Crystal  Space group  Case  Functional  Electron affinity χ [eV]
ordered WSe$_{0.5}$S$_{1.5}$  P$\bar{6}$m2, #187  (0001) surface, top layer S, then W, S and Se, from the bulk band edges  r2SCAN+rVV10  4.18